DFT results

Calculations on Br<sub>6</sub>Cs<sub>2</sub>PuRb [P2<sub>1</sub>/c] with r2SCAN+U yield a V/N of 43.4 Å³/atom.
With r2SCAN+rVV10, we obtain for Ir<sub>2</sub>NbTe<sub>6</sub> [C2/m] an imaginary dielectric function ε<sub>2</sub> (interband only) at 0.5 eV of 45, an imaginary dielectric function ε<sub>2</sub> (interband only) at 0.75 eV of 28, an imaginary dielectric function ε<sub>2</sub> (interband only) at 1 eV of 20, an imaginary dielectric function ε<sub>2</sub> (interband only) at 1.25 eV of 17, an imaginary dielectric function ε<sub>2</sub> (interband only) at 1.5 eV of 16 and an imaginary dielectric function ε<sub>2</sub> (interband only) at 2 eV of 15.
With DFT-r2SCAN, we obtain for CrNb<sub>6</sub>Ru [I4/mmm] an imaginary dielectric function ε<sub>2</sub> (interband only) at 3 eV of 21 and an imaginary dielectric function ε<sub>2</sub> (interband only) at 5 eV of 18.
With DFT-r2SCAN, we obtain for Co4Au2Si7 [C2/m] a 3d orbital population per Co atom (occupied states) of 8.1, a mean energy of the filled cobalt 3d states measured from the Fermi level of -2.26 eV, a 5d orbital population per Au atom (occupied states) of 9.6, a mean energy of the filled gold 5d states measured from the Fermi level of -5.18 eV, a 3p orbital population per Si atom (occupied states) of 2.8 and a mean energy of the filled silicon 3p states measured from the Fermi level of -4.53 eV.